Computed values

With ωB97M-V//ωB97X-D3(BJ), we obtain for the ionizing collision of an electron with a free AsFBr2 molecule producing AsFBr + Br⁺ + 2e (remark: not checked against measurements) a thermochemical threshold at 0 K of 14.31 eV.

With B2GP-PLYP-D3(BJ)//ωB97X-D3(BJ), we obtain for the ionizing collision of an electron with a free FeOF molecule producing FeF + O⁺ + 2e (remark: not checked against measurements; a ground state's spin is unsure) a thermochemical threshold at 0 K of 18.06 eV.

With PBE0-D3(BJ)//ωB97X-D3(BJ), we obtain for the gas-phase dissociative ionization e⁻ + AuMe(PF3) → Au(PF3)⁺ + CH3 + 2 e⁻ (remark: not checked against measurements) a thermochemical threshold at 0 K of 10.52 eV.

With ωB97M-V//ωB97X-D3(BJ), we obtain for the gas-phase dissociative ionization e⁻ + CClBr → CBr⁺ + Cl + 2 e⁻ a thermochemical threshold at 0 K of 12.11 eV.

Calculations on dissociative electron attachment to gas-phase MgCl(NCO) yielding Cl⁻ and Mg(NCO) with PBE0-D3(BJ)//ωB97X-D3(BJ) (remark: not checked against measurements) yield a thermochemical threshold at 0 K of 1.10 eV.

Calculations on the O-loss channel forming TaBr⁻ in DEA to gaseous TaOBr with CCSD(T)//ωB97X-D3(BJ) (remark: not checked against measurements; a ground state's spin is unsure) yield a thermochemical threshold at 0 K of 6.63 eV.

With B2GP-PLYP-D3(BJ)//ωB97X-D3(BJ), we obtain for the gas-phase ion-pair formation e⁻ + Mo(EtCp)(CO) → Mo(EtCp)⁻ + CO⁺ + e⁻ (remark: not checked against measurements; spin-contaminated) a thermochemical threshold at 0 K of 15.72 eV.

With r²SCAN-D4//ωB97X-D3(BJ), we obtain for the gas-phase dissociative ionization e⁻ + AsHPh → AsH⁺ + Ph + 2 e⁻ (remark: not checked against measurements) a thermochemical threshold at 0 K of 12.76 eV.